Calculated properties

compound & symmetry & case & theory & remark & result \\
\hline
tetragonal ordered Si0.125Ge0.875 & #115 & -3% strain along the [110] axis, no transverse cell relaxation & PET-OMAD-S (machine-learned potential) & without LO-TO splitting & top zone-centre optical mode 394 cm-1 \\
MgTiAuZn & F-43m & on the lattice of MgZrAuZn & HSE06 & - & wavenumber of the lowest-lying optical phonon at the Brillouin zone centre (negative if imaginary) 75.25 cm-1 \\
BeZn2Se2Te & P3m1 & - & r²SCAN & - & volume per atom 23 Å³/atom \\
Zr2Nb5 & R-3m & - & PBEsol & - & DOS near E_F (about ±0.2 eV) 1.676 states/eV per atom; shear modulus (VRH average) 21.66 GPa; Young's modulus E in the Hill approximation 61.90 GPa; elastic stiffness constant C11 172.8 GPa; elastic stiffness constant C12 137.7 GPa; elastic stiffness constant C13 130.1 GPa \\